Calculated properties

According to r2SCAN, the nickel indium bismuth antimonide Ni4In6BiSb (space group Amm2) has a volume per atom of 19 Å³ per atom.

According to SevenNet-l3i5 (machine-learned potential), a substitutional Ag impurity at the Ni site (Ag_Ni) in VNi intermetallic (space group P4/nmm) (site fraction 1/16) has a substitution energy E_sub of 1.3 eV.

According to SevenNet-l3i5 (machine-learned potential), SnMgGe2O6 (space group C2/c) has a volume per atom of 15 Å³ per atom.

According to TM, Y2Pd4Sn (space group R-3m) has a DOS within ~0.2 eV of EF of 0.465 states/eV per atom.

At the HISS level, bismuth tribromide (space group R-3) shows a calculated energy gap of 3.8 eV.

According to SOGGA11, the scandium palladium telluride Sc2Pd9Te (space group P4/mmm) has a DOS within ~0.4 eV of EF of 0.682 states/eV per atom.

According to LDA, a neutral Zr interstitial in Zr4GaSi (space group I422) (24-atom cell, from the pure elements) (remark: doubtful: it includes the strain energy of another functional's geometry) has a ΔEf of 3.7 eV.

According to N12-SX, the potassium lithium zinc telluride KLiZnTe2 (space group C2/m) has a calculated energy gap of 2.4 eV.

At the PBEsol level, the (110) face of Hf2CrRh intermetallic (space group P4/mmm) (d_slab = 6.8 Å) shows a magnetic moment of 0.6 Bohr magnetons per atom.

According to PET-OMAD-S (machine-learned potential), the (010) surface of MgCd3S3Se (space group Cm) (4.1 Å film) has a surface energy γ of 0.4 J m-2.

According to r2SCAN, the (010) face of TiCoAl4 intermetallic (space group Amm2) (d_slab = 9.8 Å) has a DOS within ~0.2 eV of EF of 0.629 states/eV per atom.

At the HSE06+D3 level, a sheet of YHBrI (space group P63mc) (number of layers: 3) shows a calculated minimum direct energy gap of 4.083 eV.